Within r2SCAN, a Zn atom (bonded to 5 O; 3.95 Å from the defect) at an O vacancy holding one H (charge -1; as H on metal; the missing O was bonded to 2 In, 1 Ga and 1 Zn; nearest metals Zn at 1.8 Å, Ga at 1.9 Å, In at 2.0 Å, In at 2.6 Å and In at 3.8 Å) in amorphous InGaZnO4 of low density (5.24 g/cm³) (remark: not checked against measurements; a learned potential made the glass; it may ionize in a larger cell; metals trap two of the electrons, and in HSE06 such forms are almost never as stable as charge +1; without the cell's charged background, about 0.2 eV higher per unit of positive charge; with the core hole its sign may differ) is found to have an initial-state Zn 1s binding energy relative to the average for zinc in the defect-free film of -0.39 eV and a change in the atom's initial-state Zn 1s binding energy on introducing the defect of -0.06 eV.

Within r²SCAN+rVV10, Sb(OEt)3 adsorbed on α-cristobalite SiO2(101) with 4.9 single silanols per nm² (coverage 0.61 per nm², intact) is found to have a shortest H···O hydrogen-bond distance (surface O-H donor) of 1.67 angstrom, a maximum change in Sb–O bond length upon adsorption of 0.043 angstrom and a maximum change in C–O bond length upon adsorption of 0.017 angstrom.